Calculated properties

zinc-blende ZnS(110) at 1 ML H$_2$S (one per top Zn), a third of it split into SH and H, surface S atom (bonded to H and Zn, and to Mo of the adsorbate; accepting an H bond from S, donating an H bond to S; 0.1 Å below the adsorbate-free surface's top heavy atom) beside intact adsorbed MoO2Cl2, adsorption density 0.82 nm⁻²
functional: PBEsol ΔSCF on r²SCAN+rVV10 geometries
remark: its lab check passed, but had no case like this; the surface is metastable, as it has a lower form
core-level S 2p3/2 binding energy (from the vacuum level of the adsorbate-free surface, calibrated to one measured line): 167.28 eV
core-level S 2p3/2 binding-energy shift (relative to the substrate's own line): 0.81 eV

cleavage of CH$_3$NCH$_2$* into CH$_3$NCH* and H* on the Al/Cu-terminated (101) surface of θ-phase CuAl$_2$
functional: rev-vdW-DF2
remark: this method missed its lab check
activation barrier from the adsorbed reactant: 1.08 eV
energy of the transition state relative to the gas-phase reactant: -0.50 eV

amorphous In-Zn oxide (In:Zn = 5:1), mean spectrum of 56 random O atoms, defect-free, 1 eV broadening, energy scale calibrated to ZnO's measured peak
functional: r²SCAN with half a core hole
remark: such values missed their lab check; a learned potential made the glass
onset of the O K-edge absorption (where the cross-section reaches 0.25 Mb): 531.28 eV
centroid of the O K-edge absorption (over 528 to 548 eV): 538.38 eV
peak energy of the O K-edge absorption (1st of 2 peaks): 533.5 eV
peak energy of the O K-edge absorption (2nd of 2 peaks): 538.3 eV

ScF3(100) at its sixfold site, ligand transfer F* + TiCl4 → Cl* + TiFCl3, which hands Cl to a top Sc atom (originally bonded to 6 F), 1.62 nm² cell
functional: rev-vdW-DF2//r²SCAN+rVV10
remark: not checked against measurements
adsorption energy before reaction (negative if bound): -1.23 eV
reaction energy (from the separated reactants to the separated products): -0.07 eV
reaction energy (from the separated reactants to the adsorbed products, before desorption): -0.63 eV
desorption energy of the gaseous product: 0.56 eV

Be-Hf codoped zincblende AlN with 12.5% and 12.5% of the cations replaced, respectively, unstressed, disorder represented by a single Al$_{36}$Be$_6$Hf$_6$N$_{48}$ quasirandom cell
functional: r²SCAN+rVV10
remark: not checked against measurements
energy relative to the wurtzite phase: 43.7 meV per formula unit

free-standing (010) slab of polar orthorhombic (Pca21) Hf$_{0.5}$Zr$_{0.5}$O$_2$ with 6 cation layers, spontaneous polarization along c, Hf/Zr/Hf/Zr plane sequence, top and bottom surfaces each with 2 H$_2$O added per 27 Å²
functional: PBEsol on r²SCAN+rVV10 geometries
remark: not checked against measurements
energy relative to the bulk monoclinic (P21/c) phase and free H2O at 0 K: 3.6 meV per cation

intermediate of the gas-phase ligand exchange Rh(hfac)(CO)2 + BH3 → RhH(CO)2 + BH2OC(CF3)(CHC(CF3)(O)), singlet, with both the old and the new bonds; hfac: hexafluoroacetylacetonate
functional: PBE0-D3(BJ)//ωB97X-D3(BJ)
remark: not checked against measurements
enthalpy at 298 K relative to the separated reactants: -72.3 kJ/mol

gas-phase adduct of In(NH$_2$)F$_2$ with NH$_3$ preceding protonolysis to In(NH$_2$)$_2$F and HF, multiplicity = 1
functional: ωB97M-V//ωB97X-D3(BJ)
remark: not checked against measurements
enthalpy at 298 K relative to the separated reactants: -113.9 kJ/mol

a-InGaZnO (In:Ga:Zn = 1:2:1), In atom (bonded to 6 O; 3.52 Å from the defect) at an O vacancy with one H 3.9 Å away (charge -1; as H on metal; the missing O was bonded to 1 In, 2 Ga and 1 Zn; the metals nearest to the vacant site are Ga at 1.8 Å, In at 2.0 Å, In at 2.2 Å, Zn at 2.5 Å and In at 3.2 Å)
functional: DFT (r2SCAN)
remark: not checked against measurements; a learned potential made the glass; the structure isn't a minimum in HSE06; metals trap two of the electrons, and in HSE06 such forms are almost never as stable as charge +1; without the cell's charged background, about 0.2 eV higher per unit of positive charge; with the core hole its sign may differ
initial-state In 1s binding-energy shift (relative to its element's mean in the defect-free film): 0.35 eV
initial-state In 1s binding-energy shift (relative to the same atom without the defect): 0.06 eV

amorphous In-Zn-O with In:Zn = 1:1, In atom (bonded to 5 O; 3.42 Å from the defect) at interstitial H (charge -1; as a hydroxyl; nearest metals Zn at 2.3 Å, Zn at 2.5 Å, In at 2.8 Å, Zn at 3.3 Å and In at 3.3 Å)
functional: HSE06 on r²SCAN geometries
remark: such values missed their lab check, which had only other elements; a learned potential made the glass; it may ionize in a larger cell; metals trap two of the electrons, and in HSE06 such forms are almost never as stable as charge +1
quadrupole coupling C_Q of ¹¹⁵In: 294 MHz

amorphous Ga-Zn-O with Ga:Zn = 2:1, O atom (bonded to 2 Ga and 1 Zn; 3.82 Å from the defect) at an O vacancy holding two H (charge 0; as two H on metals; the missing O was bonded to 2 Ga and 1 Zn; nearest metals Ga at 1.7 Å, Ga at 1.9 Å, Zn at 2.0 Å, Zn at 3.0 Å and Ga at 3.1 Å)
functional: DFT (r2SCAN)
remark: such values missed their lab check; a learned potential made the glass
quadrupole coupling C_Q of ¹⁷O: 5.50 MHz
field-gradient asymmetry η: 0.63

initially clean TiN(100) with 8.4 O atoms added per nm², recoil ejection of N from the surface, N atom 2.26 Å below the topmost atom, with 3 N-Ti bonds to the surface, 10.14 eV recoil along the outward surface normal, 0.71 nm² cell, 0 K, single trajectory
functional: r²SCAN molecular dynamics
gain in potential energy (at 4.65 fs): 1.23 eV
gain in potential energy (at 9.81 fs): 3.46 eV
gain in potential energy (at 14.86 fs): 4.88 eV
gain in potential energy (at 23.07 fs): 5.82 eV
gain in potential energy (at 32.5 fs): 6.50 eV
gain in potential energy (at 52.29 fs): 7.73 eV

low quartz (silica), pair made of a carbon dopant on an oxygen site and an interstitial copper atom, charge-state-specific ground-state geometry
functional: hybrid DFT (HSE06)
remark: not checked against measurements
lowest principal value of the elastic dipole (positive if it expands the crystal) (charge -1, Fermi level at the valence band top): 0.8 eV
middle principal value of the elastic dipole (positive if it expands the crystal) (charge -1, Fermi level at the valence band top): 5.6 eV
highest principal value of the elastic dipole (positive if it expands the crystal) (charge -1, Fermi level at the valence band top): 9.0 eV

cubic yttrium oxide (Ia$\bar{3}$), interstitial platinum atom, in the lowest-energy configuration along its migration path
functional: DFT (r2SCAN)
remark: not checked against measurements
lowest principal value of the elastic dipole (positive if it expands the crystal) (charge 0): 15.2 eV
middle principal value of the elastic dipole (positive if it expands the crystal) (charge 0): 20.6 eV
highest principal value of the elastic dipole (positive if it expands the crystal) (charge 0): 24.0 eV

a-InGaZnO (In:Ga:Zn = 4:2:3), Zn atom (bonded to 4 O; 2.92 Å from the defect) at an O vacancy with one H 3.5 Å away (charge -1; as H on metal; the missing O was bonded to 3 In and 1 Zn; the metals nearest to the vacant site are In at 1.9 Å, In at 2.2 Å, In at 2.2 Å, In at 2.4 Å and Zn at 2.9 Å)
functional: LAK on r²SCAN geometries
remark: such values missed their lab check; a learned potential made the glass; it may ionize in a larger cell; metals trap two of the electrons, and in HSE06 such forms are almost never as stable as charge +1
quadrupole coupling C_Q of ⁶⁷Zn: 18.0 MHz

Ge(100)-(2×1), with one H on each dimer atom, etch step (*Ge)2GeF2 + HF(g) + HF(g) → (*Ge)GeF3 + *GeH + HF(g) (HF breaking the Ge-Ge back bond, with a second HF as the proton's relay; once the site has reacted with 1 HF), 1.28 nm² cell
functional: r²SCAN+rVV10
remark: this method missed its lab check on barriers; a lower path may exist
activation barrier (from the adsorbed state): 2.14 eV
transition-state energy (relative to the separated reactants): 1.17 eV
reverse barrier (from the adsorbed products): 1.59 eV

zinc oxide (ZnO), pair made of a nitrogen dopant on an oxygen site and a vacancy on the zinc sublattice, net magnetization 2 μB (q = -1), 1 μB (q = -2)
functional: DD-r²SCAN
remark: one charge is never the lowest (negative U)
mass-weighted displacement ΔQ between the charge states (-1/-2): 2.73 amu^½ Å
largest displacement of an atom between the charge states (-1/-2): 0.22 Å

H-covered Au(100) at a coverage of 23.8 H atoms/nm², starting from the clean surface, removal of one surface atom as AuH2(g), 1.34 nm² slab cell
functional: RPBE//r²SCAN+rVV10
remark: not checked against measurements; a rebuilt layer, which a real surface needn't reach; an upper bound
removal energy (at the easiest site found, with any ligands taken from the surface): 1.56 eV

Ir_Mo defect 2.4 Å beneath the Si-terminated (110) surface of Mo$_3$Si
functional: BEEF-vdW on rescaled rev-vdW-DF2 geometries
remark: the same calculation in rev-vdW-DF2 missed its lab check on pure metals
substitution energy (Ir taken from solid Ir, Mo returned to solid Mo): 0.42 eV
segregation energy (from the like site 4.1 Å deep, negative if this site is favored): -0.29 eV

Rh (Fm-3m), cleavage through a sheet of interstitial H in the (111) plane, 31.98 H per nm² or 2 per primitive cell of the plane, neutral cell, cut between atomic planes 2.19 Å apart
functional: DFT (r2SCAN)
remark: the guests' form in the crystal is probably only metastable
traction (at a rigid opening of 0.25 Å): 18.9 GPa
traction (at a rigid opening of 0.45 Å): 21.8 GPa
traction (at a rigid opening of 0.65 Å): 20.1 GPa
traction (at a rigid opening of 0.9 Å): 15.5 GPa
traction (at a rigid opening of 1.4 Å): 7.83 GPa
traction (at a rigid opening of 2.2 Å): 2.51 GPa

amorphous In-Ga-Zn oxide (In:Ga:Zn = 1:4:1), O atom (of a hydroxyl; neighbours Ga at 1.87 Å (which has 4 O), In at 2.37 Å (6 O); H at 0.970 Å; 0.97 Å from the defect) at interstitial H (charge -1; as a hydroxyl; nearest metals Ga at 2.4 Å, In at 2.7 Å, Ga at 3.0 Å, Ga at 3.3 Å and Ga at 3.4 Å)
functional: DFT (r2SCAN)
remark: not checked against measurements; a learned potential made the glass; metals trap two of the electrons, and in HSE06 such forms are almost never as stable as charge +1; includes a lasting rearrangement of the glass; without the cell's charged background, about 0.2 eV higher per unit of positive charge; with the core hole its sign may differ
initial-state O 1s binding-energy shift (relative to its element's mean in the defect-free film): 0.73 eV
initial-state O 1s binding-energy shift (relative to the same atom without the defect): 1.83 eV

β-Si3N4(0001) with 6.0 NH2 and 6.0 NH per nm², band of the Si-N stretch of NH2 bonded to Ru and Si (one mode per cell) at the reacting site after the step Ru(chd)(CO)3 → Ru(chd)(CO)2* + CO (chd = 1,3-cyclohexadiene), 1.5 nm² cell
functional: r²SCAN+rVV10
remark: not checked against measurements; the product may have lower forms
infrared intensity (per cell, field normal to the surface): 43 km/mol

(100)-oriented CoO with a clean surface, ligand transfer O* + SF4 → O-SF3* + F*, which hands F to a top Co atom (originally bonded to 5 O), 1.42 nm² slab cell
functional: r²SCAN+rVV10
remark: not checked against measurements; includes a rearrangement of the surface; other bonds change too
reaction energy (from the separated reactants to the product, at the best site found): -1.60 eV

cubic ZnS (F-43m) with Cl at 1.56% of the S positions and a dopant density of 4.0 × 10²⁰ /cm³, regularly spaced neutral dopants, constrained to the pristine r2SCAN cell
functional: DFT (r2SCAN)
remark: not checked against measurements
mean linear lattice strain if the cell were freed: 0.221 %
linear lattice strain per dopant density: 5.53 Å³
computed change in the band gap from the dopants' lattice strain alone: -0.031 eV